Formula; Space group; Case; Theory; Remark; Result
α-quartz SiO2(0001) with a bare, siloxane-reconstructed surface; -; "etch step (*O)2SiF2 + HF(g) + H2O(g) → (*O)SiF3 + *OH + H2O(g) (HF breaking the Si-O back bond, with H2O as the proton's relay; once the site has reacted with 2 HF), 1.44 nm² cell"; HSE06-D3(BJ)//r2SCAN+rVV10 with a CCSD(T) cluster correction; "r2SCAN+rVV10 missed its lab check on barriers; a better way to the gas may need less"; effective barrier (largest energy rise from an earlier to a later state along the pathway, including desorption) 0.54 eV
vacancy-compensated La-doped rocksalt Zn0.67Mg0.33O (La on 12.5% and vacancies on 6.25% of all cation sites); -; stress-free, one quasi-random Zn23Mg16La6O48 cell; HSE06 on r2SCAN+rVV10 geometries; not checked against measurements; "valence-band-edge shift from the wurtzite phase, referenced to the anions -0.03 eV; conduction band minimum relative to that of the wurtzite phase, anion-aligned 0.46 eV"
boron nitride (BN); F-43m; boron recoil atom, bonded to 4 N, 184-atom cell at 0 K, kicked along [-1 1 0.2], 43° from pointing at a bonded neighbour, on a line that passes 0.3 Å from the B atom 2.5 Å ahead; r2SCAN molecular dynamics; not checked against measurements; "stored energy of the relaxed damage for a recoil energy of 117 eV 30.17 eV; stored energy of the relaxed damage for a recoil energy of 128 eV 36.53 eV"
amorphous indium gallium zinc oxide with an atomic ratio of In:Ga:Zn = 4:2:3; -; "In atom (bonded to 5 O; to 6 O without the defect; 2.58 Å from the defect) at an O vacancy holding one H (charge -1; as H on metal; the missing O was bonded to 1 In, 1 Ga and 2 Zn; nearest metals Zn at 1.6 Å, Ga at 1.7 Å, Zn at 2.0 Å, In at 2.6 Å and Zn at 3.2 Å)"; LAK on r2SCAN geometries; "such values missed their lab check, which had only other elements; a learned potential made the glass; it may ionize in a larger cell; metals trap two of the electrons, and in HSE06 such forms are almost never as stable as charge +1; the sign means little, as η is near 1"; ¹¹⁵In nuclear quadrupole coupling constant (C_Q) -203 MHz
indium gallium oxide (amorphous, 1 In per 2 Ga); -; "Ga atom (with a share of the trapped electrons; neighbours O at 1.92, 1.94, 2.00 and 2.04 Å; nearest metal Ga at 2.49 Å; 3.25 Å from the defect) at interstitial H (charge -1; as a hydroxyl; nearest metals Ga at 2.4 Å, In at 2.6 Å, Ga at 2.7 Å, Ga at 2.8 Å and Ga at 3.1 Å)"; r2SCAN meta-GGA; "not checked against measurements; a learned potential made the glass; metals trap two of the electrons, and in HSE06 such forms are almost never as stable as charge +1; includes a lasting rearrangement of the glass; without the cell's charged background, about 0.2 eV higher per unit of positive charge; with the core hole its sign may differ"; "initial-state Ga 1s core-level shift (CLS) from the mean Ga binding energy in the defect-free film 0.15 eV; initial-state gallium 1s core-electron binding energy minus that of the same atom without the defect -0.07 eV"
bare Ti(0001) substrate; -; ordered monolayer of the phosphonic acid C12H27O3P (R-PO(OH)2 → RPO3H* + ½ H2, R = dodecyl); r2SCAN+rVV10 on rev-vdW-DF2 geometries; "not checked against measurements; r2SCAN+rVV10's magnetism here may be an artefact; a small difference, which magnifies errors; at one density or more, without spin, though the layer may be magnetic; at one density or more, a packing that reacted further is lower, so the layer may not last"; differential reaction energy per molecule from 3.85 to 4.49 molecules/nm² (negative = favorable) -5.7 eV
ZnO (P63mc) with Ce on 2.78% of the Zn sites (1.2×10²¹ cm⁻³); -; periodic array of neutral dopants, at the undoped r2SCAN lattice, site symmetry m; r2SCAN meta-GGA; "not checked against measurements; another form is close in energy, and other methods may prefer it"; "mean stress-free linear lattice strain 0.652 %; lattice strain parallel to c on releasing the cell constraint 0.478 %; in-plane lattice strain (⊥ c) on relaxing the cell 0.739 %; fractional lattice constant change divided by dopant number density 5.54 Å^3; calculated Eg(strained) − Eg(unstrained) for the dopant-induced lattice strain alone -0.026 eV"
β-Ga2O3; C2/m; Mg on Ga's site next to a vacancy of Ga, on the Ga site with 4 O neighbours at a mean 1.84 Å and the Ga site with 6 O neighbours at a mean 2.00 Å, net spin 2 μB at charge -2 and 1 μB at charge -3, in a metastable form at charge -3; HISS; "the pair isn't bound at some charges; the host also self-traps holes; its two charges lie on unlike sites; such values missed their lab check"; "classical (Franck-Condon) emission energy for radiative hole capture at charge -3 1.91 eV; E_abs for hole photoemission to the valence band from q = -2 (vertical) 4.74 eV"
cadmium(II) telluride (CdTe); F-43m; Ag_i at the Cd-terminated core of the 30° Shockley partial, Burgers vector 1/6⟨112⟩, line along ⟨110⟩, glide plane (111), core structure: glide set, unreconstructed, one defect per 18.5 Å of line; r2SCAN meta-GGA; "this method missed its lab check in Si; includes the potential of a charged line, which depends on the cell"; "segregation energy to the dislocation with EF at VBM + 0.36 eV, sign chosen so that positive means attraction -0.17 eV; segregation energy to the dislocation with EF at VBM + 1.12 eV, sign chosen so that positive means attraction 0.62 eV"
clean amorphous InGaZnO4; -; "N atom (in C2H6N; bonded to 2 C, and to Ga and In of the surface) of the adsorbed product of the step Hf(NMe2)3* → Hf(NMe2)2* + NMe2* (earlier: Hf(NMe2)4 dissociates at its bond to NMe2), coverage 0.86 per nm²"; r2SCAN ΔSCF on r2SCAN+rVV10 geometries; "its lab check passed, but had no case like this; one small patch, and a learned potential made the glass; the product may have lower forms"; N 1s core-level binding energy (CLBE, from the surface's pre-adsorption vacuum level, aligned to one measured peak) 404.94 eV
anatase titanium(IV) oxide; I41/amd; Bi-for-Ti substitution (Bi_Ti), charge 0, spin 1/2, about D2d symmetry, nucleus: Ti with 6 O at 1.93 to 1.97 Å, 3.17 Å from the atom with the most spin, mean of 4 alike; HSE06 hybrid DFT; this charge is never the stable one; "⁴⁷Ti principal hyperfine coupling constant (smallest in magnitude) 1.88 MHz; intermediate-magnitude principal value of the ⁴⁷Ti hyperfine tensor 2.05 MHz; principal value of A(⁴⁷Ti) with the largest magnitude 2.91 MHz; core-polarization (CP) term of the ⁴⁷Ti contact hyperfine interaction 0.74 MHz"
breaking of the Ge-O bond in a cluster model of GeO2, Ge(OGeH3)2(OH)-OGeH3, on reaction with H3PO4 in the aqueous phase; -; 3 further explicit waters, etchant at 1 mol/L, associative path; LC-ωPBE-D3(BJ)/SMD//B3LYP-D4; this method missed its lab check; "effective activation Gibbs energy at 25 °C (maximum rise above the lowest preceding minimum, reactants included) 38.3 kJ/mol; base-10 logarithm of the per-bond Eyring rate in s⁻¹ at 25 °C and an etchant concentration of 1 mol L⁻¹ 6.1"